{"compound": "C15 Pd2Ca", "space_group": "Fd-3m", "method": "r2SCAN", "density of states within about 0.2 eV of the Fermi level [states/eV per atom]": 0.505}
{"compound": "intermetallic Mg5Pb", "space_group": "R32", "system": "cell parameters taken from Mg5Au", "method": "r2SCAN", "density of states within about 0.2 eV of the Fermi level [states/eV per atom]": 0.381}
{"compound": "Co4GaGe3 (cobalt gallium germanide)", "space_group": "R3", "system": "under biaxial strain of +2% in the (11-20) plane", "method": "PBEsol", "density of states within about 0.2 eV of the Fermi level [states/eV per atom]": 0.712, "spin polarisation near the Fermi level [%]": -52.48, "largest spin moment on one atom [μB]": 0.279, "mean in-plane stress, positive in tension [GPa]": 5.779}
{"compound": "Nb2CN", "space_group": "P4/nmm", "system": "uniaxial ε_[001] = +4.5%, ε⊥ = 0", "method": "AM05", "density of states within about 0.2 eV of the Fermi level [states/eV per atom]": 0.484}
{"compound": "TaWTe8 (tantalum tungsten telluride)", "space_group": "P422", "system": "uniaxial strain ε = -0.5% along [001]", "method": "PBE", "density of states within about 0.2 eV of the Fermi level [states/eV per atom]": 0.384, "energy relative to the unstrained cell [meV/atom]": 0.290, "uniaxial stress, positive in tension [GPa]": -0.454}
{"compound": "TiMo2NiSi4 (titanium molybdenum nickel silicide)", "space_group": "Pm", "system": "uniaxial strain ε = -2% along [100]", "method": "PBE", "density of states within about 0.2 eV of the Fermi level [states/eV per atom]": 0.488, "energy relative to the unstrained cell [meV/atom]": 4.463, "uniaxial stress, positive in tension [GPa]": -4.853}
{"compound": "tetragonal molybdenum dioxide", "method": "PBE+D3(BJ)-ATM", "density of states within about 0.2 eV of the Fermi level [states/eV per atom]": 0.317, "spin polarisation near the Fermi level [%]": 59.91, "largest spin moment on one atom [μB]": 1.127}
{"compound": "WPF", "space_group": "P-6m2", "method": "LDA", "density of states within about 0.2 eV of the Fermi level [states/eV per atom]": 0.886}
{"compound": "ZrNbMo2N4 (zirconium niobium molybdenum nitride)", "space_group": "P2/m", "system": "under biaxial strain of -1.5% in the (001) plane", "method": "r2SCAN", "density of states within about 0.2 eV of the Fermi level [states/eV per atom]": 0.297, "energy relative to the unstrained cell [meV/atom]": 9.598, "mean in-plane stress, positive in tension [GPa]": -9.926}
{"compound": "ReSeTe", "system": "atomically thin sheet", "method": "PBEsol", "density of states within about 0.2 eV of the Fermi level [states/eV per atom]": 0.869}
{"compound": "Cu2ZnSnO4", "space_group": "P-3m1", "method": "AM05", "density of states within about 0.2 eV of the Fermi level [states/eV per atom]": 0.581, "largest spin moment on one atom [μB]": 0.000}
{"compound": "HfTiSi4 (hafnium titanium silicide)", "space_group": "Amm2", "system": "uniaxial strain ε = +2.4% along [100]", "method": "r2SCAN", "density of states within about 0.2 eV of the Fermi level [states/eV per atom]": 0.217}
{"compound": "PtHfSe2Te2", "space_group": "Pm", "system": "under biaxial strain of -3% in the (100) plane", "method": "PBE+D3(BJ)", "density of states within about 0.2 eV of the Fermi level [states/eV per atom]": 0.300, "energy relative to the unstrained cell [meV/atom]": 13.97, "mean in-plane stress, positive in tension [GPa]": -2.993}
{"compound": "HfSi4CGe4", "space_group": "R3m", "method": "PBEsol", "density of states within about 0.2 eV of the Fermi level [states/eV per atom]": 0.509}
{"compound": "HfTiWN3 (hafnium titanium tungsten nitride)", "space_group": "P3m1", "method": "PBE", "density of states within about 0.2 eV of the Fermi level [states/eV per atom]": 0.435}
{"compound": "K2CuGaH6 (potassium copper gallium hydride)", "space_group": "Fm-3m", "system": "at 3 GPa", "method": "r2SCAN", "density of states within about 0.2 eV of the Fermi level [states/eV per atom]": 0.100}
{"compound": "Na2PdH2 (sodium palladium hydride)", "space_group": "I4/mmm", "method": "rSCAN", "density of states within about 0.2 eV of the Fermi level [states/eV per atom]": 0.065}
{"compound": "Co3Mn3AsP2", "space_group": "P-6", "method": "WC", "density of states within about 0.2 eV of the Fermi level [states/eV per atom]": 0.532, "spin polarisation near the Fermi level [%]": -59.28, "largest spin moment on one atom [μB]": 2.699}
{"compound": "simple hexagonal tin", "method": "PBE", "density of states within about 0.2 eV of the Fermi level [states/eV per atom]": 0.488, "mean Fermi velocity [10⁵ m/s]": 14.22}
{"compound": "intermetallic LiLaBi2", "space_group": "P4/nmm", "system": "uniaxial strain ε = -1.5% along [110]", "method": "PBEsol", "remark": "doubtful", "density of states within about 0.2 eV of the Fermi level [states/eV per atom]": 0.287, "energy relative to the unstrained cell [meV/atom]": 0.935}
{"compound": "Sr2ZrRuO6 (strontium zirconium ruthenium oxide)", "space_group": "I4/m", "system": "(001) plane strained biaxially by -4.5%, remaining dimensions unchanged", "method": "r2SCAN", "remark": "doubtful: the average over energy may be far from the value at the Fermi level itself, and can even change the other way", "density of states within about 0.2 eV of the Fermi level [states/eV per atom]": 0.261}
{"compound": "GST124 (GeSb2Te4)", "space_group": "R-3m", "system": "uniaxial ε_[1-100] = -2.25%, ε⊥ = 0", "method": "LDA", "density of states within about 0.2 eV of the Fermi level [states/eV per atom]": 0.344, "energy relative to the unstrained cell [meV/atom]": 4.154, "uniaxial stress, positive in tension [GPa]": -2.025}
{"compound": "cerium nitride (CeN)", "space_group": "Fm-3m", "method": "PBE+D3", "density of states within about 0.2 eV of the Fermi level [states/eV per atom]": 1.355, "mean Fermi velocity [10⁵ m/s]": 2.121}
{"compound": "intermetallic WCoIr", "space_group": "Imma", "method": "AM05", "density of states within about 0.2 eV of the Fermi level [states/eV per atom]": 1.280, "spin polarisation near the Fermi level [%]": -31.91, "largest spin moment on one atom [μB]": 0.845}
{"compound": "In2AsSb", "space_group": "Pmm2", "method": "WC", "density of states within about 0.2 eV of the Fermi level [states/eV per atom]": 0.397}
{"compound": "intermetallic Ni3PdInBi", "space_group": "P3m1", "method": "LDA (VWN)", "density of states within about 0.2 eV of the Fermi level [states/eV per atom]": 0.643}
{"compound": "CuAsF4", "space_group": "Cmmm", "system": "at 3 GPa", "method": "PBEsol", "remark": "doubtful", "density of states within about 0.2 eV of the Fermi level [states/eV per atom]": 0.453}
{"compound": "ZrPdSe4", "space_group": "P2/m", "system": "+2.4% uniaxial strain along [001]", "method": "r2SCAN+rVV10", "density of states within about 0.2 eV of the Fermi level [states/eV per atom]": 0.195}
{"compound": "HfNb2TiC4", "space_group": "C2/m", "system": "-1% biaxial strain in the (100) plane", "method": "PBEsol", "density of states within about 0.2 eV of the Fermi level [states/eV per atom]": 0.319, "energy relative to the unstrained cell [meV/atom]": 4.261, "mean in-plane stress, positive in tension [GPa]": -6.072}
{"compound": "MoReS6", "space_group": "P4/m", "system": "at 8 GPa", "method": "PBE", "density of states within about 0.2 eV of the Fermi level [states/eV per atom]": 0.335}
{"compound": "TaNbC2 (tantalum niobium carbide)", "space_group": "R-3m", "system": "uniaxial ε_[11-20] = +3%, ε⊥ = 0", "method": "PBEsol", "density of states within about 0.2 eV of the Fermi level [states/eV per atom]": 0.352, "mean Fermi velocity [10⁵ m/s]": 7.271, "energy relative to the unstrained cell [meV/atom]": 17.82, "uniaxial stress, positive in tension [GPa]": 16.93}
{"compound": "Sr2RuSnO6 (strontium ruthenium tin oxide)", "space_group": "I4/m", "system": "under biaxial strain of +1% in the (100) plane", "method": "PBE", "remark": "not the ground state", "density of states within about 0.2 eV of the Fermi level [states/eV per atom]": 0.436, "spin polarisation near the Fermi level [%]": -99.46, "largest spin moment on one atom [μB]": 1.416, "energy relative to the unstrained cell [meV/atom]": 1.956, "mean in-plane stress, positive in tension [GPa]": 2.442}